{"formula": "pristine monoclinic ZrO2(-111)", "case": "N atom (bonded to 2 C and Hf, and to Zr of the surface; one of 2 alike) of intact adsorbed Hf(NMe2)4, 0.75 nm⁻² coverage", "xc": "PBEsol ΔSCF on r2SCAN+rVV10 geometries", "remark": "not checked against measurements", "shift of the nitrogen 1s binding energy from that of nitrogen bonded to 2 C and one Hf in tetrakis(dimethylamino)hafnium vapour [eV]": -0.29}
{"formula": "underdense amorphous InGaZnO4 of density 5.53 g/cm³", "case": "In atom (bonded to 5 O; 3.89 Å from the defect) at an O vacancy (charge 0; the missing O was bonded to 1 In, 1 Ga and 1 Zn; nearest metals Ga at 1.5 Å, Zn at 1.7 Å, In at 2.1 Å, Ga at 2.8 Å and Ga at 3.3 Å)", "xc": "DFT-r2SCAN", "remark": "such values missed their lab check, which had only other elements; a learned potential made the glass", "¹¹⁵In quadrupolar coupling constant C_Q [MHz]": 216, "asymmetry parameter of the nuclear quadrupole interaction": 0.85}
{"formula": "x = 1.75 composition of a-SiOₓ modeled by Si40O70", "case": "reaction Si-Si + HF → Si-F + H-Si of one molecule with one Si-Si bond, for one 2.32 Å bond taken as typical, between an attacked Si with 3 O and 1 Si nearest neighbours and a leaving Si with 2 O and 2 Si at 106°, 106° and 117° to the bond", "xc": "r2SCAN on r2SCAN+rVV10 geometries", "remark": "barely checked against measurements; the glass is a bond-switching model; other bonds change too; probably about 0.2 eV too low, to judge by coupled cluster on molecules", "saddle-point energy (isolated molecule + pristine glass taken as zero) [eV]": 1.95, "activation energy relative to the molecule's lowest-energy state next to the bond [eV]": 1.87}
{"formula": "near-interface Si dangling bond backed by three C, Al2O3 on 4H-SiC(0001)", "case": "0.8 Å into the 4H-SiC from interface 1, the Si face, (0001), of 4H-SiC against Al2O3, total charge 0, reaction: Si-H → bare Si + H in a nearby bond", "xc": "HSE06 + transition-state theory with a kT/h prefactor", "remark": "one path at one site in one model; the bonds that change differ from those named; this method missed its lab check", "lg(kf/s⁻¹), ZPE-corrected, at 125 °C": -41.0, "lg(kf/s⁻¹), ZPE-corrected, at 400 °C": -18.7, "common logarithm of the zero-point-corrected back-reaction rate in s⁻¹ at 125 °C": 7.6, "common logarithm of the zero-point-corrected back-reaction rate in s⁻¹ at 400 °C": 10.0}
{"formula": "the gas-phase reaction Y(NEtMe)3 → YH(NEtMe)2 + MeN=CHMe", "xc": "CCSD(T)//PBE0-D3(BJ)", "remark": "not checked against measurements", "heat of reaction at 298 K (ΔH, negative if exothermic) [kJ mol⁻¹]": 175.7}
{"formula": "CuAu-ordered GaAlAs2", "sg": "P-4m2", "case": "interstitial W, an ordered alloy", "xc": "DFT-HSE06", "remark": "a lower state may be missing; a charge may not be stable; this method missed its lab check", "most positive stable charge [e]": 3}
{"formula": "β-Si3N4", "sg": "P63/m", "case": "S on N's site, on the N site with 3 Si neighbours at a mean 1.74 Å, net spin 0 μB at charge -1 and 1 μB at charge -2, in a metastable form at charge -1", "xc": "DD-r2SCAN", "remark": "it has rearranged away from the named sites; one charge is never the lowest (negative U); from an extrapolated curve; such barriers missed their lab check, and real ones can be far lower", "classical electron-capture energy barrier from the crossing of the configuration-coordinate curves, initial charge -1 [eV]": 0.14}
{"formula": "the gas-phase dissociation CoH(CO)2 → CoH(CO) + CO", "xc": "PBE0-D3(BJ)//ωB97X-D3(BJ)", "remark": "not checked against measurements", "D_0 [eV]": 0.99}
{"formula": "Sc_Ga + O_N complex at the (10-10)-plane 180° domain wall in wurtzite GaN", "case": "zigzag IDB* wall, defect with q = +1 at (0.333, 0.667, 0) + (-0.333, 0.333, 0) (non-polar parent cell, fractional), A_wall = 99 Å² per defect, flat-wall switching path", "xc": "r2SCAN+rVV10", "remark": "not checked against measurements", "domain-wall motion barrier without the defect, for the same wall area [eV]": 3.439}
{"formula": "amorphous SiO2 with 4.1 OH per nm²", "case": "reaction O-H* + Hf(NMe2)4 → O-Hf(NMe2)3* + HNMe2 (Hf(NMe2)4 = tetrakis(dimethylamido)hafnium) at a full inhibitor layer of CF3COOH (bound by CF3COOH + OH* → C2O2F3* + H2O; 3.4 per nm²), 1.45 nm² cell", "xc": "HSE06-D3(BJ)//r2SCAN+rVV10", "remark": "not checked against measurements; from a constrained structure, not a true saddle; one patch of a glass that a learned potential made; the slab has a lower form", "transition-state level, with the zero of energy at the separated reactants [eV]": 0.57, "surface reaction barrier starting from the adsorbed state [eV]": 0.93}
{"formula": "an O vacancy near the interface of amorphous SiO2 on amorphous InGaZnO4", "case": "6.3 Å into the amorphous InGaZnO4 from interface 2, total charge 0, reaction: the O vacancy + H2 → 2 H on its cations", "xc": "HSE06 + transition-state theory with a kT/h prefactor", "remark": "one path at one site in one model; an end point may not be fully relaxed; more than one step, with one saddle converged; the products have a lower arrangement; not checked against measurements", "common logarithm of the zero-point-corrected back-reaction rate in s⁻¹ at 125 °C": 3.4, "common logarithm of the zero-point-corrected back-reaction rate in s⁻¹ at 400 °C": 7.5}
{"formula": "LuRu2Si2", "sg": "I4/mmm", "case": "r2SCAN structure", "xc": "r2SCAN + Boltzmann transport with a constant relaxation time", "remark": "this method missed its lab check on Hall coefficients for a constant mean free path", "ordinary low-field Hall coefficient RH for B ∥ a at 295 K (negative for electrons) [×10⁻¹⁰ m³/C]": 2.11, "low-field ordinary Hall coefficient RH at 295 K for B ∥ c [×10⁻¹⁰ m³/C]": 1.07, "295 K ordinary Hall coeff. (low field, avg. over directions, − for electrons, + for holes) [×10⁻¹⁰ m³/C]": 1.76}
{"formula": "the gas-phase oxidative addition Ir(acac)(CO)2 + CH4 → IrH(acac)(CH3)(CO)2", "case": "acac: acetylacetonate", "xc": "transition-state theory with Eckart tunneling on r2SCAN-D4//ωB97X-D3(BJ)", "remark": "the same calculation in ωB97M-V missed its lab check on rates; may be far slower at low pressure", "log10(k∞/cm³ molecule⁻¹ s⁻¹) at 100 °C": -34.7, "log10(k∞/cm³ molecule⁻¹ s⁻¹) at 200 °C": -29.9, "log10(k∞/cm³ molecule⁻¹ s⁻¹) at 300 °C": -26.8, "log10(k∞/cm³ molecule⁻¹ s⁻¹) at 400 °C": -24.6}
{"formula": "gallium arsenide", "case": "nitrogen interstitial (N_i), charge 0, spin 1/2, about C2v symmetry, nucleus: Ga with 1 N at 1.92 Å and 3 As at 2.42 to 2.56 Å, 3.01 Å from the atom with the most spin, mean of 2 alike", "xc": "DFT-HSE06", "∫(ρ↑ − ρ↓) dV over the atom's Voronoi cell [electrons]": 0.013, "net s-electron spin within the atom's projector augmented-wave sphere [electrons]": 0.009, "PAW-sphere p spin population of the atom [electrons]": 0.007, "d-projected spin magnetization within the atom's PAW sphere [electrons]": 0.008}
{"formula": "dissociation of adsorbed CH2CHCHCH2 into adsorbed CH2CHCHCH and H on Rh(111)", "xc": "rev-vdW-DF2", "remark": "not checked against measurements", "energy change of the surface reaction, each species adsorbed on its own [eV]": -0.11}
{"formula": "Fe-doped, O-deficient tetragonal ZrO2 (P42/nmc) with Fe on 12.5% of cation sites and compensating vacancies on 3.12% of O sites", "case": "0 GPa, Zr28Fe4O62 quasirandom supercell, single configuration", "xc": "DFT-HSE06", "remark": "not checked against measurements; the tetragonal cell is distorted, and is tetragonal only on average", "calculated E_gap (counting any defect levels) [eV]": 3.71}
{"formula": "aqueous conversion of [Zn(C6H6O7)(H2O)3] (octahedral, singlet, ligand bound by 1 alcohol OH and 2 carboxyl O, protonated at carboxyl O and coordinated alcohol O) to [Zn(C6H6O7)(H2O)5] (octahedral, singlet, ligand bound by 1 carboxyl O, protonated at alcohol O and carboxyl O)", "case": "balanced by liquid water; ligand, in any protonation state: citrate", "xc": "ωB97M-V/SMD//B3LYP-D4 with 12 explicit outer waters and a learned potential's vibrations", "remark": "not checked against measurements; unsure by about 10 kJ/mol", "Gibbs energy change under standard-state conditions at 25 °C [kJ mol⁻¹]": 26.0}
{"formula": "Si in place of one Rh atom 3.3 Å below the Si-terminated MnP-type RhSi(011) surface", "case": "axes b < a < c", "xc": "rev-vdW-DF2", "remark": "a whole plane shifted sideways, so it may depend on the slab's size", "vertical offset of Si above the highest atoms of the clean substrate [Å]": -3.17, "displacement Δr of Si from its nominal lattice site [Å]": 0.23, "Si–Si separation to the closest silicon atom [Å]": 2.48, "shortest Si–Rh distance [Å]": 2.54, "AIM atomic charge q_Si [e]": 0.28, "maximum host-atom displacement [Å]": 0.40}
{"formula": "α-alumina", "case": "ruthenium interstitial (Ru_i), total spin moment of 1 μB in the -1 charge state and 0 μB in the -2 charge state", "xc": "HISS", "remark": "one charge is never the lowest (negative U); this method missed its lab check", "(-/2-) charge transition level above the VBM [eV]": 7.28, "(-/2-) charge transition level below the CBM [eV]": 2.17}
{"formula": "inward transport of hydrogen atoms at the (111)-oriented platinum surface", "case": "weakest-bound atom of a 14.8 atoms/nm² H adlayer (7 per supercell), from its preferred adsorption site to its preferred subsurface site in the top 2.15 Å, others still adsorbed", "xc": "r2SCAN+rVV10 on rescaled rev-vdW-DF2 geometries", "remark": "not checked against measurements", "Ea (overall, without ZPE) [eV]": 0.94}
{"formula": "LiNbO3-type lithium tantalate", "case": "fluorine interstitial (F_i)", "xc": "r2SCAN with HSE06 band edges", "remark": "a lower state may be missing; the guest may have taken a host atom's site", "most positive stable charge [e]": 3}
{"formula": "Al at the (10-13)[1-210] symmetric tilt grain boundary in hcp Ru", "case": "1.5 solute atoms per nm²", "xc": "RPBE", "remark": "the same calculation in r2SCAN missed its lab check", "impurity segregation energy at its preferred segregation site, relative to its preferred site in bulk ruthenium (negative if bound) [eV]": -0.49}
{"formula": "freestanding (011)-oriented HfO2 thin film 8 cation layers thick, cut from the ferroelectric orthorhombic Pca2_1 phase", "case": "bare surfaces, in-plane lattice vectors optimized, as-cleaved areas, polar c-axis, faces assigned from the as-cleaved polarization", "xc": "r2SCAN+rVV10", "remark": "not checked against measurements; the film left that phase as it relaxed, and what it became depends on the search; the k-mesh can miss a band edge", "ionisation energy of the positively polarised face [eV]": 6.87, "ionisation energy I of the surface with negative bound charge [eV]": 6.87, "electron affinity (positive polarization face) [eV]": 2.17, "electron affinity of the negative polar surface [eV]": 2.17, "calculated E_gap (counting any surface states) [eV]": 4.70}
{"formula": "bare TiN(100)", "case": "reaction C4H9S* → C4H8 + SH* at a full inhibitor layer of butanethiol (bound by BuSH → C4H9S* + ½ H2; 5.6 per nm²), 1.78 nm² cell", "xc": "transition-state theory on rev-vdW-DF2//r2SCAN+rVV10", "remark": "r2SCAN+rVV10 missed its lab check on layers' densities and losses; the loss may only thin the layer; with estimated vibrations", "log10 of the site-normalized net reaction rate in s⁻¹ at 150 °C, with competing channels neglected": -15.7, "log10 of the site-normalized net reaction rate in s⁻¹ at 250 °C, with competing channels neglected": -10.1, "log10 of the site-normalized net reaction rate in s⁻¹ at 350 °C, with competing channels neglected": -6.3, "log10 of the site-normalized net reaction rate in s⁻¹ at 450 °C, with competing channels neglected": -3.5}
{"formula": "EtCOOH adsorbed on diamond(100)-(2×1), with one H on each dimer atom", "case": "coverage 0.99 × 10¹⁴ cm⁻², molecular state", "xc": "r2SCAN+rVV10", "surface preparation energy (distortion to the adsorption geometry) [eV]": 0.00, "energy cost of distorting the adsorbate from its free geometry to its adsorbed geometry [eV]": 0.00, "interaction energy between the deformed adsorbate and the deformed surface [eV]": -0.38, "adsorption energy contribution from nonlocal vdW correlation [eV]": -0.28}
{"formula": "a 6-atom Ti cluster on bare tetragonal W2N(001), of the β-Mo2N type", "case": "unreacted with the surface", "xc": "DFT-PBEsol", "remark": "the same calculation in r2SCAN+rVV10 missed its lab check; a larger cell may hold a lower, longer shape; rests on an intact structure that is metastable against reacting with the surface; the surface is metastable, as it has a lower form", "energy of the heaped or upright form less the flat-lying form [eV]": 1.17}
{"formula": "host-network oxygen near the interface of a-InGa3Zn2O8 covered by a-Al2O3", "case": "4.0 Å into the amorphous InGa3Zn2O8 from interface 1, total charge +1, reaction: O-H → H on another O, sought towards the channel's middle", "xc": "r2SCAN + harmonic transition-state theory", "remark": "one path at one site in one model; the products have a lower arrangement; only H's modes are counted, with one too many at the saddle; no tunnelling; not checked against measurements", "H/D KIE for the reverse step at 125 °C": 0.9, "H/D KIE for the reverse step at 400 °C": 0.9}
{"formula": "substitutional Cu on the Si site at the Si-terminated CoSi2(111)/β-Si3N4(0001) coincidence interface", "case": "solute at an Si site, 2.3 Å from the interface plane, 0.49 nm² of interface per solute atom, matching 4:1 surface unit cells, rotated 0°, Si3N4 at -1.2% and -1.2% strain", "xc": "DFT-r2SCAN", "remark": "not checked against measurements; an idealized interface, with no sites tried inside the Si3N4", "segregation energy E_seg (zero: solute substituting in bulk CoSi2, negative: bound) [eV]": -0.46}
{"formula": "electron-induced heterolytic cleavage BOCl2 → BOCl⁺ + Cl⁻ in the gas phase", "xc": "PBE0-D3(BJ)//ωB97X-D3(BJ)", "remark": "not checked against measurements", "minimum energy thermochemically required for the reaction at 0 K [eV]": 10.02}
{"formula": "aqueous Si(OH)3-CH2SiH3 + H2O reaction (Si–C cleavage, cluster model of SiC or SiCO)", "case": "associative pathway in pure water, 4 extra explicit H2O", "xc": "LC-ωPBE-D3(BJ)/SMD//B3LYP-D4", "remark": "this method missed its lab check", "Gibbs free energy of the reactant complex relative to the separated reactants at 25 °C [kJ mol⁻¹]": 18.7, "ΔG(separated reactants → TS1) for Si-O formation with 2 H transfers at 25 °C [kJ mol⁻¹]": 100.3, "ΔG of the adduct intermediate with respect to the separate reactants at 25 °C [kJ mol⁻¹]": 100.8, "relative free energy of TS2 at 25 °C (Si-C cleavage and H transfer, separated reactants taken as zero) [kJ mol⁻¹]": 191.6, "ΔG of the product complex vs. separated reactants (25 °C) [kJ mol⁻¹]": -58.8}
{"formula": "Si2Cl6 adsorbed on bare Si(100), with buckled dimers (p(2×2))", "case": "coverage 0.85 per nm², intact", "xc": "rev-vdW-DF2//r2SCAN+rVV10", "remark": "the same calculation in r2SCAN+rVV10 missed its lab check; at best metastable, as a reacted form is lower in r2SCAN+rVV10", "binding energy to the surface (negative if bound) [eV]": -1.17}
{"formula": "reaction N2* → 2 N* on Si-terminated hexagonal MoSi2(10-11)", "xc": "rev-vdW-DF2", "remark": "this method missed its lab check; the surface itself rearranges", "activation energy (Ea) relative to the adsorbed reactant state [eV]": 0.69}